We ran r²SCAN on hexagonal Sr2MgAlB3O9 in P63/m and found that its clamped-ion permittivity ε_∞ computed with the r2SCAN functional is 3.00. When trigonal BiAuS2 in P3121 is calculated with r²SCAN, the clamped-ion permittivity ε_∞ computed with the r2SCAN functional is 10.97. We ran r²SCAN on tetragonal SrPbS2 in I41/amd and found that its clamped-ion permittivity ε_∞ computed with the r2SCAN functional is 7.95. We ran r²SCAN on antiperovskite Sr3BiN and found that its clamped-ion permittivity ε_∞ computed with the r2SCAN functional is 9.30. We ran r²SCAN on Zr2As2O9 in Cmcm and found that its clamped-ion permittivity ε_∞ computed with the r2SCAN functional is 3.60. We ran r²SCAN on monoclinic NaTiS4 in P21/c and found that its clamped-ion permittivity ε_∞ computed with the r2SCAN functional is 6.41. When monoclinic Lu2BiO3Cl3 in P21/m is calculated with r²SCAN, the clamped-ion permittivity ε_∞ computed with the r2SCAN functional is 3.63. We ran r²SCAN on BeSiAs2 in Pna21 and found that its clamped-ion permittivity ε_∞ computed with the r2SCAN functional is 9.53.